DFT results

* Cl at the (10-11)[1-210] symmetric tilt grain boundary of hcp Ru, Γ = 1/0.66 atoms/nm²: RPBE (remark: the same calculation in r2SCAN missed its lab check) segregation energy at the preferred site with respect to the substitutional position in bulk Ru (negative = exothermic) -0.61 eV